Task: estimate the BEEF-vdW result for CsCl-type RuSi [Pm-3m] (compare: structure).
Answer: formation energy in BEEF-vdW -0.622 eV per atom, spread of the formation energy over BEEF-vdW's ensemble 0.237 eV per atom, spread of the energy above the lower structure in its try's report 62 meV per atom and share of the ensemble in which it lies below the lower structure in its try's report 52 %
In experiments on RuSi (phase not stated), the formation enthalpy is -67 kJ/mol (298 K).

Task: estimate the r2SCAN meta-GGA result for the (1 0 1) facet of orthorhombic Cu2GeSe2S [Imm2].
Answer: adsorption energy of whole CO2 in r2SCAN -0.12 eV

Q: What does r²SCAN+rVV10 give for the (0001) surface of GaAlO3 [R32]?
A: The surface energy is 1.76 J/m².

Q: What does B3LYP give for tetragonal Cu7NaP8N16 [I-4]?
A: The density is 4.86 g/cm³ and the energy above competing phases is 51 meV/atom.

Q: What does r2SCAN meta-GGA give for the (1 1 0) facet of tetragonal Zn3Dy5 [P4/mmm]?
A: The surface energy is 1.06 J/m².

Q: What does HSE06 hybrid DFT give for monoclinic Pb3TeO6 [C2/m]?
A: The calculated band gap is 2.98 eV.

Task: estimate the r²SCAN+U result for the (1 -1 1) facet of triclinic BiNiO5As [P-1].
Answer: surface energy 0.67 J/m²

Task: estimate the r2SCAN meta-GGA result for triclinic SnCdAg2Se3S [P1].
Answer: net moment 0.00 μB per atom